## Au2HfZr (P4mm)
r2SCAN results
formation energy: -0.6 eV per atom

## O23Ti12 (C2/m)
PBEsol results
bulk modulus: 183 GPa

## Hf4O16PbZr3 (P1), start: r²SCAN, carriers: electrons
G0W0 from r²SCAN, with spin-orbit coupling where it matters, averaged at 300 K results
mean electron mass by G0W0: 6.01 mₑ

## Sr4MgV3O13 (P-1)
r²SCAN+U results
shear modulus: 31 GPa
Young's modulus: 79 GPa

## AlAs4Cs (Pnma)
HSE06 results
volume: 28 Å³ per atom

## InSbSn4 (R-3m)
r2SCAN results
net magnetic moment: 0.0 μB per atom

## Ga2NiO4 (P21/m)
r²SCAN+U results
net magnetic moment: 0.0 μB per atom

## orthorhombic LaO3Rh
G0W0 with the Bethe-Salpeter equation (from r²SCAN) results
calculated optical gap by G0W0 and the Bethe-Salpeter equation: 1.48 eV
energy of the lowest direct exciton by G0W0 and the Bethe-Salpeter equation: 1.48 eV
calculated binding energy of the exciton that the optical gap counts: 0.16 eV
experiment: band gap = 1.6 eV

## Al3Os2 (I4/mmm)
r2SCAN results
shear modulus: 131 GPa
Young's modulus: 328 GPa

## As2Ge3P (C2/m)
r²SCAN+rVV10 results
net magnetic moment: 0.0 μB per atom

## Y4C3 (I-43d)
r²SCANh results
calculated band gap: 1.2 eV

## Cu16Cd7InCmSn7Te24S8 (P1)
HSE06 results
calculated band gap: 0.8 eV